First-principles data

Within r2SCAN meta-GGA, orthorhombic LuYAl2O6 (Pmn2_1) is found to have a volumetric mass density of 6.84 g cm⁻³, a formation energy with respect to competing phases of 10 meV per atom and a cohesive energy Ec of 6.89 eV per atom.